yttrium silver selenide (YAgSe₂) (P3̄m1, trigonal) was studied in MS-PBEl, where its calculated direct band gap equals 1.754 eV.
A two-dimensional crystal of mercury platinum chloride (HgPtCl₆) (C2/m, monoclinic) (1 layer) was studied in HSE06+D3, where its calculated direct band gap equals 2.485 eV.
Within HISS+SOC, a two-dimensional crystal of TlHCl₂ (P2₁/m, monoclinic) (1 layer) is found to have a calculated direct band gap of 4.346 eV.
Within vdW-DF-C09, a two-dimensional crystal of ordered SnS₀.₅Se₁.₅ (P2/m, monoclinic) (1 layer) is found to have a calculated direct band gap of 1.036 eV.
Within HISS+SOC, thallium indium bromide (Tl₄InBr₅) (I4/m, tetragonal) is found to have a calculated direct band gap of 2.563 eV.
Within HSE06+D3, ZnTeMoO₆ (P2₁2₁2, orthorhombic) is found to have a calculated direct band gap of 4.418 eV.
The (010) surface of NaC (Immm) (10.8 Å film) was studied in HSE06, where its calculated direct band gap equals 4.557 eV.
A sheet of AuHS (Aem2) (2 layers) was studied in r2SCAN, where its calculated direct band gap equals 2.492 eV.